{"formula": "diffusion of the interstitial N along the coincidence interface of RuAl(110) with Ta-terminated WC-type TaN(0001)", "case": "coincidence-site match of 6:10 surface cells, θ = 24.7°, TaN strain 1.6%, -0.5%", "xc": "PBEsol", "remark": "the same calculation in r2SCAN missed its lab check; an idealized interface", "defect segregation energy, E_seg, from the RuAl bulk to the boundary (negative for attraction) [eV]": -1.63}